| Compound | Symmetry | Case | Functional | Remark | Result |
|---|---|---|---|---|---|
| CaYAgIn | F-43m | Si-for-In substitution, 1 in 8 | r2SCAN | - | ΔE_sub -0.21 eV |
| TaWMo3 | Cm | - | r2SCAN | - | electronic DOS in a window of about ±0.2 eV centered on the Fermi energy 0.446 states/eV per atom |
| Sc5Ru4Au | P4/mmm | - | PBEsol | - | minimum optical phonon frequency ω_min at the Γ point (imaginary modes negative) 47.14 1/cm |
| CoNi | R-3m | (0001) facet, 8.0 Å film | r2SCAN | - | average nearest-neighbor distance 2.453 Å; slab thickness between the outermost nuclei 5.995 Å; shortest interatomic distance 2.453 Å |
| V8Ir | I4/mmm | (100) facet, 4.4 Å film | HSE06 | - | work function 3.61 eV |
| Cr4Fe | C2/m | (001) facet, 9.5 Å film | MACE-MPA-0 (machine-learned potential) | - | specific surface energy 3.23 J/m^2 |
| Ru2Co5 | - | (0001) thin film, about 14 Å thick ({111} on the underlying cubic axes) | PBEsol | - | lattice parameter along the a axis 2.555 Å; average nearest-neighbor distance 2.463 Å; distance between the outermost atomic planes 11.86 Å |
| SnIn2GeP4 | Fmm2 | neutral Ge vacancy, 32-atom cell | LDA | - | electronic DOS in a window of about ±0.4 eV centered on the Fermi energy 0.164 states/eV per atom |
| BaPtGa | P4/nmm | (100) facet, 9.3 Å film | HSE12s | doubtful: it includes the strain energy of another functional's geometry | specific surface energy 0.62 J/m^2 |
| Zr4RuRh3 | Amm2 | - | r2SCAN | - | formation energy -0.83 eV per atom |
| anti-Ruddlesden–Popper Ca4Bi2O | - | Ge-for-Bi substitution, 1 in 10 | HSE06 | - | calculated width of the largest electronic gap close to EF 1.320 eV; calculated energy separation between the highest filled and lowest empty states 0.000 eV |
| Co3NiO8 | R-3m | neutral O vacancy (next to 2 Co and 1 Ni), 24-atom cell | rVV10 | - | electronic DOS in a window of about ±0.4 eV centered on the Fermi energy 0.751 states/eV per atom; spin polarisation of the electronic states near the Fermi level -43.47 %; total spin magnetic moment of the cell 5.682 Bohr magnetons; maximum local spin moment 0.696 Bohr magnetons |